With B3LYP, we obtain for ordered AlAs0.25P0.75 [P-43m] (remark: doubtful: it includes the strain energy of another functional's geometry) an enthalpy of mixing ΔH_mix from the F-43m end members AlAs and AlP of 6.449 meV per atom.

Calculations on ordered AlAs0.75P0.25 [P-43m] with DFT-PBE (remark: doubtful: it includes the strain energy of another functional's geometry) yield an enthalpy of mixing ΔH_mix from the F-43m end members AlAs and AlP of 6.477 meV per atom.

Calculations on ordered AlAs0.5P0.5 [P-4m2] with DFT-HSE06 (remark: doubtful: it includes the strain energy of another functional's geometry) yield an enthalpy of mixing ΔH_mix from the F-43m end members AlAs and AlP of 8.745 meV per atom.